Simulation summary

Y$_2$InSe [Cmcm] | PBEsol | lowest principal resistivity ρ$_{min}$ at room temperature (phonon scattering only) 29.94 micro-ohm cm | ratio of the resistivity along the least conductive direction to that along the most conductive 2.13 | Ziman resistivity ρ$_e$-ph at T = 77 K 8.34 micro-ohm cm | temperature coefficient of resistivity (TCR) due to electron-phonon scattering at room temperature 0.351 % per K | Drude transport lifetime τ$_{tr}$ at room temperature 11.3 fs | Drude plasma frequency ω$_p$ from PBEsol 3.10 eV
L12 NiPt$_3$ [Pm-3m] | PBEsol | lowest principal resistivity ρ$_{min}$ at room temperature (phonon scattering only) 10.77 micro-ohm cm | unsigned mean current spin polarisation with phonon scattering alone 0.00 % | highest spin polarisation of the phonon-limited conductivity along any direction 0.00 %
ZrTaSi [Pnma] | r2SCAN | lowest principal resistivity ρ$_{min}$ at room temperature (phonon scattering only) 20.98 micro-ohm cm
YZrNi2 [Amm2], spin-orbit: if heavy | r2SCAN | lowest principal resistivity ρ$_{min}$ at room temperature (phonon scattering only) 33.56 micro-ohm cm | ratio of the resistivity along the least conductive direction to that along the most conductive 1.53 | electrical resistivity due to phonon scattering at 77 K in the Ziman approximation, using r2SCAN with any correction for spin-orbit interaction 7.28 micro-ohm cm | temperature coefficient of the phonon-limited resistivity at room temperature (r2SCAN, with any spin-orbit correction) 0.350 % per K | r2SCAN Drude scattering time τ of electrons at room temperature, including any SOC correction 7.8 fs | Drude plasma frequency from r2SCAN, SOC-corrected where applicable 4.06 eV
fcc Ca | PBEsol | lowest principal resistivity ρ$_{min}$ at room temperature (phonon scattering only) 10.67 micro-ohm cm | ratio of the resistivity along the least conductive direction to that along the most conductive 1.00 | Ziman resistivity ρ$_e$-ph at T = 77 K 2.07 micro-ohm cm | temperature coefficient of resistivity (TCR) due to electron-phonon scattering at room temperature 0.348 % per K | Drude transport lifetime τ$_{tr}$ at room temperature 27.2 fs | Drude plasma frequency ω$_p$ from PBEsol 4.11 eV